Relaxed structures from a DFT study of Al on Ga's site at the As core of the 90° Shockley partial in GaAs (F-43m)

They can include metastable forms and reference structures, such as a clean host or a free molecule. Learned potentials proposed many of the starting structures, and made any amorphous part.

The defect in the dipole's cell (AlAs288Ga287), relaxed in r2SCAN:
576
Lattice="19.6274 -19.6999 0.0151 21.968 19.6999 -0.0305 0 0 16.0337" pbc="T T T"
Ga 22.722 -15.997 0.01
As 15.678 -13.531 0.01
As 22.623 -13.539 0.007
Ga 18.001 -12.709 0.011
As 10.981 -10.249 0.021
As 17.97 -10.249 0.008
Ga 20.29 -9.434 0.005
As 20.325 -6.975 0.006
As 27.202 -6.99 -0.001
Ga 22.643 -6.152 0.002
Ga 29.505 -6.201 0.018
Ga 8.596 -6.113 0.017
Ga 15.705 -6.138 0
As 8.503 -3.658 0.017
As 22.766 -3.692 0
As 29.564 -3.742 0.012
Ga 3.809 -2.864 0.014
Ga 18.192 -2.867 0
Ga 25.085 -2.862 -0.008
As 18.536 -0.423 0
Ga 1.104 0.416 0.021
As 35.441 2.825 0.003
As 21.142 2.871 -0.004
As 14.36 2.999 -0.01
Ga 16.641 3.749 -0.001
Ga 23.472 3.709 -0.007
Ga 37.755 3.711 -0.013
As 30.601 6.11 0.032
As 16.71 6.184 0.005
As 23.582 6.164 -0.003
Ga 19.003 6.99 -0.002
Ga 25.911 6.979 0.002
Ga 32.938 6.962 0
As 12.132 9.408 -0.014
As 19.023 9.437 0.002
As 25.947 9.439 -0.002
Ga 14.428 10.201 0.025
Ga 21.319 10.265 -0.006
Ga 28.272 10.264 0.01
As 21.28 12.72 -0.01
As 28.246 12.728 -0.006
Ga 16.687 13.462 -0.009
Ga 23.582 13.544 -0.013
As 23.472 16 -0.022
Ga 18.848 16.799 -0.021
As 3.445 -0.415 0.077
Ga 7.908 0.397 0.057
Ga 30.586 3.627 0.085
As 14.403 12.641 0.068
Ga 31.873 -3.011 0.217
Ga 13.889 0.617 0.269
As 32.434 -0.619 0.731
Ga 11.644 0.607 1.302
As 34.729 -0.618 1.745
Ga 12.18 -6.047 1.943
As 12.242 -3.566 1.851
As 28.79 -0.473 1.949
Ga 24.328 0.428 1.932
As 10.97 2.929 1.894
Ga 8.703 7.008 1.944
As 16.98 -16.815 2.011
Ga 19.286 -15.984 2.015
As 19.17 -13.532 2.012
As 26.045 -13.507 1.988
Ga 14.472 -12.742 2.016
Ga 21.477 -12.715 2.009
As 14.467 -10.26 2.009
As 21.44 -10.26 2.007
As 28.305 -10.26 1.988
Ga 30.615 -9.511 2
Ga 9.818 -9.385 2.03
Ga 16.802 -9.432 2.014
Ga 23.742 -9.434 2.006
As 30.605 -7.083 2.007
As 16.842 -6.964 2.018
As 23.77 -6.981 2.005
As 9.829 -6.894 2.016
Ga 19.179 -6.152 2.011
Ga 26.074 -6.175 2
As 5.024 -3.668 2.026
As 19.308 -3.691 2.016
As 26.167 -3.717 1.998
Ga 35.105 -3.039 2.01
Ga 21.644 -2.857 2.001
Ga 28.47 -2.932 2.012
Ga 14.686 -2.808 1.978
As 21.974 -0.409 1.984
Ga 17.502 0.411 2.031
Ga 39.27 0.432 1.97
As 4.237 2.872 1.998
As 17.717 2.868 2.003
As 24.637 2.875 1.987
Ga 34.153 3.576 2.01
Ga 20.019 3.698 2.003
Ga 27.008 3.673 1.998
Ga 6.492 3.752 1.96
Ga 13.212 3.818 1.968
As 27.088 6.142 2
As 34.101 6.076 1.995
As 13.27 6.236 2.001
As 20.128 6.154 2.002
Ga 29.435 6.949 2.042
Ga 15.574 6.982 2.01
Ga 22.435 6.988 2.002
As 15.581 9.418 2.025
As 22.471 9.446 2.001
As 29.463 9.436 2.015
Ga 17.87 10.239 2.008
Ga 24.786 10.273 2.001
As 17.831 12.686 2.007
As 24.76 12.734 1.995
Ga 20.115 13.523 1.996
Ga 27.079 13.572 2.001
As 20.003 15.977 1.983
Ga 22.283 16.817 1.98
As 21.955 19.273 1.985
Ga 32.89 -6.305 2.114
Ga 7.345 -2.791 2.063
As 15.212 -0.399 2.059
Ga 4.647 0.423 2.065
As 31.705 2.775 2.14
As 32.854 -3.874 2.239
As 7.03 -0.338 2.202
Ga 31.033 0.398 2.458
As 11.756 -0.361 3.632
Ga 11.193 -2.749 3.912
As 38.074 -0.43 3.913
Ga 27.645 0.408 3.903
Ga 35.692 0.416 3.882
Ga 9.858 3.799 3.923
As 9.846 6.231 3.941
As 20.438 -16.823 4.017
Ga 22.731 -15.995 4.02
As 15.676 -13.541 4.015
As 22.618 -13.545 4.014
Ga 18 -12.717 4.014
Ga 24.91 -12.723 4.007
As 10.982 -10.259 4.027
As 17.972 -10.258 4.013
As 24.865 -10.277 4.007
Ga 27.16 -9.48 3.997
Ga 13.306 -9.384 4.005
Ga 20.291 -9.441 4.011
As 20.329 -6.983 4.01
As 27.158 -7.046 4.005
As 13.325 -6.896 3.983
Ga 29.467 -6.335 4.011
Ga 22.641 -6.154 4.007
Ga 15.682 -6.107 4.02
Ga 8.674 -5.998 4.027
As 29.46 -3.919 4.001
As 36.236 -3.77 4.033
As 22.761 -3.698 4.002
As 15.78 -3.642 4.029
As 8.7 -3.491 4.03
Ga 3.784 -2.876 4.018
Ga 25.075 -2.875 3.998
Ga 18.162 -2.848 4.017
As 3.442 -0.422 4.017
As 25.347 -0.421 3.973
Ga 1.125 0.421 3.994
Ga 14.055 0.395 4.046
Ga 20.873 0.421 4.022
As 28.148 2.831 4.025
As 14.285 2.869 3.956
As 21.155 2.872 4.003
As 35.415 2.859 3.997
As 7.574 2.997 3.989
Ga 16.58 3.682 4.001
Ga 23.486 3.705 3.996
Ga 37.753 3.701 3.978
As 16.681 6.137 4.011
As 23.596 6.166 4
Ga 32.941 6.948 4.009
Ga 12.136 7.014 4.002
Ga 18.98 6.96 4.006
Ga 25.925 6.991 4.002
As 12.128 9.442 4.009
As 19.01 9.412 4.007
As 25.97 9.46 4.001
Ga 14.437 10.191 4.037
Ga 21.307 10.25 4.005
Ga 28.301 10.305 4.01
As 21.271 12.706 4
As 28.307 12.788 3.999
Ga 16.687 13.479 4.019
Ga 23.572 13.533 3.996
As 23.454 15.987 3.986
Ga 18.85 16.818 3.98
As 18.525 -0.406 4.075
Ga 30.568 3.616 4.134
As 30.596 6.102 4.074
As 14.421 12.621 4.078
Ga 31.669 -3.045 4.242
Ga 8.07 0.608 4.288
As 31.154 -0.64 4.773
Ga 10.309 0.598 5.326
As 28.851 -0.622 5.762
As 34.776 -0.48 5.928
Ga 39.249 0.42 5.928
As 10.94 2.921 5.905
As 16.958 -16.824 6.016
Ga 19.272 -15.996 6.02
As 19.161 -13.541 6.022
As 26.044 -13.505 6.025
Ga 14.509 -12.699 6.019
Ga 21.47 -12.724 6.02
As 21.431 -10.268 6.018
As 28.308 -10.262 6.001
As 14.485 -10.232 6.006
Ga 30.609 -9.486 6.029
Ga 9.818 -9.389 6.03
Ga 16.818 -9.422 6.015
Ga 23.733 -9.445 6.01
As 30.603 -7.056 6.038
As 16.856 -6.963 6.009
As 23.755 -6.995 6.013
As 9.829 -6.899 6.029
Ga 19.189 -6.151 6.013
Ga 26.06 -6.204 6.01
Ga 12.176 -6.05 6.007
As 26.127 -3.757 6.011
As 4.999 -3.698 6.014
As 19.318 -3.696 6.008
As 12.23 -3.563 6.005
Ga 28.425 -3.027 5.985
Ga 21.653 -2.864 6.009
Ga 35.078 -2.945 6.018
Ga 7.306 -2.81 6.013
As 21.989 -0.417 6.017
Ga 24.306 0.44 5.997
As 4.233 2.877 6.013
As 17.696 2.864 6.011
As 24.62 2.885 6.008
Ga 13.231 3.71 5.969
Ga 20.013 3.687 6.004
Ga 26.975 3.702 6.002
Ga 34.234 3.693 6.039
Ga 6.498 3.754 6.018
As 20.123 6.146 6.009
As 13.256 6.16 5.99
As 27.077 6.163 6.014
As 34.155 6.155 6.012
Ga 8.708 6.999 5.962
Ga 15.554 6.956 6.017
Ga 22.433 6.977 6.004
Ga 29.42 6.977 6.049
As 15.574 9.398 6.038
As 22.468 9.435 6.006
As 29.457 9.453 6.023
Ga 17.867 10.218 6.012
Ga 24.783 10.259 6.005
As 17.838 12.665 6.01
As 24.751 12.717 5.999
Ga 20.115 13.528 6.002
Ga 27.066 13.549 5.997
As 20.004 15.987 5.989
Ga 22.287 16.826 5.989
As 21.973 19.286 5.965
Ga 32.898 -6.294 6.092
Ga 14.642 -2.78 6.056
As 6.749 -0.401 6.094
Ga 4.469 0.414 6.054
Ga 17.326 0.419 6.071
As 32.866 -3.859 6.172
As 14.933 -0.331 6.197
As 31.908 2.827 6.153
Ga 32.55 0.444 6.46
As 10.198 -0.387 7.636
Ga 10.815 -2.774 7.912
As 25.507 -0.42 7.938
Ga 27.897 0.42 7.897
Ga 35.929 0.392 7.884
Ga 9.873 3.768 7.925
As 20.43 -16.825 8.027
Ga 22.722 -15.997 8.026
As 15.68 -13.53 8.027
As 22.623 -13.54 8.024
Ga 18.002 -12.709 8.028
Ga 24.906 -12.681 8.016
As 10.981 -10.249 8.038
As 17.97 -10.249 8.025
As 24.878 -10.237 8.016
Ga 13.315 -9.413 8.015
Ga 20.29 -9.434 8.022
Ga 27.182 -9.439 8.005
As 20.325 -6.975 8.023
As 27.201 -6.991 8.016
As 13.356 -6.941 7.99
Ga 22.642 -6.152 8.019
Ga 29.504 -6.203 8.035
Ga 8.596 -6.113 8.034
Ga 15.705 -6.138 8.017
As 36.227 -3.796 8.005
As 8.503 -3.657 8.033
As 15.833 -3.682 8.011
As 22.765 -3.692 8.017
As 29.561 -3.744 8.029
Ga 3.809 -2.864 8.031
Ga 18.192 -2.867 8.017
Ga 25.084 -2.863 8.01
As 18.536 -0.423 8.017
As 38.224 -0.436 7.965
Ga 1.104 0.416 8.038
Ga 20.856 0.422 8.001
As 35.444 2.828 8.021
As 7.629 2.878 7.998
As 21.142 2.871 8.013
As 28.185 2.86 7.983
As 14.36 2.999 8.007
Ga 16.641 3.749 8.016
Ga 23.472 3.709 8.01
Ga 37.757 3.713 8.005
As 30.601 6.109 8.048
As 9.84 6.203 7.961
As 16.71 6.184 8.022
As 23.582 6.164 8.014
Ga 12.138 6.976 7.992
Ga 19.003 6.99 8.015
Ga 25.911 6.979 8.019
Ga 32.939 6.962 8.017
As 12.132 9.408 8.003
As 19.023 9.436 8.019
As 25.947 9.439 8.015
Ga 14.428 10.201 8.042
Ga 21.319 10.264 8.01
Ga 28.272 10.265 8.027
As 21.28 12.719 8.007
As 28.246 12.728 8.011
Ga 16.686 13.462 8.007
Ga 23.582 13.544 8.004
As 23.472 16 7.994
Ga 18.848 16.799 7.996
As 3.445 -0.415 8.094
Ga 7.908 0.397 8.074
Ga 30.586 3.623 8.104
As 14.403 12.641 8.085
Ga 31.871 -3.018 8.231
Ga 13.889 0.617 8.285
As 32.43 -0.628 8.74
Ga 11.644 0.607 9.318
As 34.722 -0.616 9.76
As 12.242 -3.566 9.868
Ga 24.329 0.428 9.95
As 10.97 2.929 9.911
As 16.981 -16.815 10.028
Ga 19.287 -15.984 10.032
As 19.17 -13.532 10.029
As 26.045 -13.507 10.005
Ga 14.472 -12.742 10.033
Ga 21.477 -12.715 10.026
As 14.467 -10.26 10.026
As 21.44 -10.26 10.024
As 28.305 -10.26 10.005
Ga 30.614 -9.511 10.017
Ga 9.818 -9.385 10.047
Ga 16.803 -9.431 10.031
Ga 23.742 -9.434 10.023
As 30.605 -7.083 10.024
As 16.842 -6.963 10.035
As 23.77 -6.981 10.022
As 9.829 -6.894 10.033
Ga 19.179 -6.152 10.028
Ga 26.074 -6.175 10.017
Ga 12.18 -6.047 9.96
As 5.024 -3.668 10.043
As 19.308 -3.691 10.033
As 26.167 -3.717 10.014
Ga 35.105 -3.036 10.024
Ga 21.645 -2.857 10.018
Ga 28.47 -2.931 10.029
Ga 14.686 -2.808 9.995
As 28.789 -0.473 9.963
As 21.975 -0.409 10.001
Ga 17.502 0.411 10.048
Ga 39.271 0.432 9.987
As 4.237 2.871 10.015
As 17.717 2.868 10.021
As 24.637 2.875 10.004
Ga 34.155 3.574 10.027
Ga 20.019 3.698 10.02
Ga 27.008 3.674 10.014
Ga 6.492 3.752 9.976
Ga 13.212 3.818 9.985
As 27.088 6.143 10.017
As 34.101 6.076 10.012
As 13.27 6.236 10.017
As 20.128 6.154 10.019
Ga 8.703 7.008 9.961
Ga 15.574 6.982 10.026
Ga 22.435 6.988 10.019
As 15.58 9.418 10.042
As 22.471 9.446 10.018
As 29.463 9.436 10.031
Ga 17.87 10.239 10.024
Ga 24.786 10.273 10.018
As 17.831 12.686 10.023
As 24.76 12.734 10.012
Ga 20.115 13.523 10.013
Ga 27.079 13.572 10.018
As 20.004 15.977 10
Ga 22.283 16.817 9.997
As 21.956 19.273 10.001
Ga 32.89 -6.306 10.131
Ga 7.345 -2.79 10.08
As 15.212 -0.399 10.076
Ga 4.647 0.423 10.081
Ga 29.435 6.95 10.057
As 7.03 -0.338 10.219
As 31.707 2.773 10.156
As 32.854 -3.874 10.254
Ga 31.033 0.396 10.466
As 11.756 -0.361 11.649
Ga 11.193 -2.749 11.929
As 38.075 -0.43 11.929
Ga 27.649 0.409 11.92
Ga 35.693 0.411 11.902
Ga 9.858 3.799 11.94
As 20.439 -16.823 12.034
Ga 22.731 -15.995 12.038
As 15.676 -13.542 12.032
As 22.618 -13.545 12.031
Ga 18 -12.718 12.031
Ga 24.91 -12.723 12.024
As 10.982 -10.259 12.043
As 17.972 -10.259 12.03
As 24.865 -10.276 12.024
Ga 27.16 -9.48 12.014
Ga 13.306 -9.385 12.022
Ga 20.291 -9.441 12.028
As 20.329 -6.983 12.027
As 27.158 -7.046 12.022
As 13.325 -6.896 12
Ga 29.467 -6.336 12.028
Ga 22.642 -6.154 12.024
Ga 15.682 -6.107 12.037
Ga 8.674 -5.998 12.044
As 29.46 -3.92 12.017
As 36.236 -3.77 12.047
As 22.762 -3.698 12.019
As 15.78 -3.642 12.046
As 8.7 -3.491 12.047
Ga 3.784 -2.876 12.035
Ga 25.076 -2.875 12.015
Ga 18.163 -2.848 12.034
As 3.442 -0.422 12.034
As 25.35 -0.421 11.99
Ga 1.125 0.422 12.011
Ga 20.874 0.421 12.039
As 28.149 2.833 12.041
As 14.285 2.869 11.973
As 21.155 2.872 12.02
As 35.414 2.856 12.015
As 7.574 2.997 12.006
Ga 16.58 3.682 12.018
Ga 23.486 3.705 12.012
Ga 37.752 3.7 11.995
As 16.681 6.137 12.028
As 9.846 6.231 11.958
As 23.596 6.166 12.017
Ga 32.94 6.948 12.025
Ga 12.136 7.014 12.019
Ga 18.98 6.96 12.022
Ga 25.925 6.991 12.018
As 12.128 9.442 12.026
As 19.01 9.412 12.024
As 25.97 9.46 12.017
Ga 21.307 10.25 12.022
Ga 28.301 10.305 12.027
As 21.271 12.706 12.017
As 28.307 12.788 12.016
Ga 16.687 13.479 12.035
Ga 23.572 13.533 12.013
As 23.454 15.987 12.003
Ga 18.85 16.818 11.997
As 18.526 -0.406 12.092
Ga 14.055 0.395 12.063
Ga 30.569 3.62 12.149
As 30.595 6.104 12.088
Ga 14.437 10.191 12.054
As 14.421 12.621 12.096
Ga 31.67 -3.047 12.257
Ga 8.07 0.608 12.305
As 31.163 -0.641 12.78
Ga 10.309 0.598 13.343
As 28.859 -0.619 13.778
As 34.766 -0.489 13.944
Ga 39.25 0.42 13.943
As 10.94 2.921 13.921
As 16.958 -16.824 14.033
Ga 19.272 -15.996 14.037
As 19.16 -13.541 14.038
As 26.044 -13.505 14.042
Ga 14.507 -12.701 14.035
Ga 21.47 -12.723 14.037
As 21.432 -10.267 14.035
As 28.308 -10.262 14.018
As 14.485 -10.234 14.023
Ga 30.609 -9.486 14.046
Ga 9.818 -9.389 14.047
Ga 16.817 -9.423 14.032
Ga 23.733 -9.444 14.027
As 16.855 -6.964 14.026
As 23.756 -6.994 14.03
As 9.829 -6.899 14.045
Ga 19.189 -6.152 14.03
Ga 26.061 -6.203 14.027
Ga 12.176 -6.05 14.024
As 26.13 -3.755 14.027
As 4.999 -3.698 14.031
As 19.319 -3.696 14.025
As 12.23 -3.563 14.022
Ga 28.429 -3.024 14.003
Ga 21.654 -2.863 14.026
Ga 35.08 -2.95 14.034
Ga 7.306 -2.81 14.03
As 21.99 -0.417 14.034
Ga 24.307 0.44 14.014
As 4.233 2.877 14.03
As 17.696 2.864 14.028
As 24.62 2.885 14.025
Ga 13.231 3.71 13.986
Ga 20.013 3.687 14.021
Ga 26.975 3.702 14.018
Ga 6.498 3.754 14.035
As 20.123 6.146 14.026
As 13.256 6.16 14.007
As 27.077 6.163 14.03
As 34.152 6.153 14.028
Ga 8.709 6.999 13.979
Ga 15.554 6.956 14.034
Ga 22.433 6.977 14.021
As 22.468 9.435 14.023
As 29.457 9.453 14.039
Ga 17.867 10.219 14.028
Ga 24.783 10.259 14.021
As 17.838 12.665 14.027
As 24.751 12.717 14.016
Ga 20.115 13.528 14.019
Ga 27.066 13.549 14.014
As 20.004 15.987 14.006
Ga 22.287 16.826 14.006
As 21.974 19.286 13.981
As 30.602 -7.056 14.055
Ga 32.897 -6.293 14.11
Ga 14.642 -2.78 14.073
As 6.749 -0.401 14.111
Ga 4.469 0.414 14.071
Ga 17.326 0.419 14.088
Ga 34.225 3.69 14.055
Ga 29.42 6.977 14.066
As 15.574 9.398 14.055
As 32.866 -3.859 14.19
As 14.933 -0.331 14.214
As 31.894 2.818 14.165
Al 32.546 0.439 14.479
As 10.199 -0.387 15.653
Ga 10.815 -2.774 15.929
Ga 27.901 0.421 15.914
Ga 35.928 0.387 15.897
Ga 9.873 3.768 15.941
As 20.43 -16.825 16.043
Ga 24.906 -12.68 16.033
As 24.878 -10.236 16.033
Ga 13.315 -9.413 16.031
Ga 27.183 -9.439 16.022
As 13.356 -6.941 16.007
As 36.227 -3.796 16.022
As 15.833 -3.683 16.028
As 25.509 -0.42 15.955
As 38.225 -0.436 15.98
Ga 20.856 0.422 16.017
As 7.629 2.878 16.015
As 28.185 2.861 16
As 9.84 6.203 15.978
Ga 12.138 6.976 16.009
